Calculated properties

crystal  symmetry  system  functional  remark  result
ZrTiPd  No. 129  -  PBEsol  -  C33 163.5 GPa; C44 72.23 GPa; directionally averaged bare plasma frequency 4.024 eV; in-plane Drude plasma frequency 4.307 eV; ħω_p,c 3.387 eV; direction-averaged ρλ 12.36 10⁻¹⁶ Ω m²
In3AlP2As2  No. 25  -  SOGGA  -  formation energy per atom -0.2 eV per atom
ε-Fe2N-type divanadium carbide  -  -  HSE06  -  mean density of states in a window of roughly ±0.2 eV centred on E_F 0.330 states/eV per atom
NbWS4  No. 10  -  vdW-DF2  -  average volume per atom 21 Å³/atom
CaF2  P42/mnm  -  PET-MAD-S 1.6 (machine-learned potential)  -  ΔE vs. fluorite phase 87.16 meV/atom
monoclinic indium vanadate  No. 12  -  HSE06  -  calculated E_g (direct) 4.795 eV
Cs3AuI2  No. 139  -  HISS+SOC  -  bulk modulus 9 GPa
VPb2Br6  No. 12  fixed VPb2I6 cell  r2SCAN+rVV10  without LO-TO splitting  highest phonon wavenumber at q = 0 (without LO–TO splitting) 233 cm⁻¹
Ga3AlAs3Sb  R3m  +3.6% shear strain between [0001] and [1-100]  GAM  -  lowest zone-center optical phonon frequency (negative if imaginary) 43.50 cm⁻¹
GaAl4As5  No. 119  -  GFN1-xTB (tight binding)  -  bulk modulus 65 GPa
MgCd3Zn2O6  P3m1  -  r²SCAN  -  unit-cell parameter a 3.395 Å; c-axis length 16.77 Å; ρ_calc 5.834 g/cm³; mean distance to the closest neighbouring atom 2.031 Å
Y2ScIn3Se6  No. 12  -  r²SCAN  -  m_h* (harmonic average over directions) 0.224 m₀; max. Γ phonon freq. (computed cell) 226.8 cm⁻¹; formation energy referenced to the R-3m phases of ScInSe2 and YInSe2 5.338 meV/atom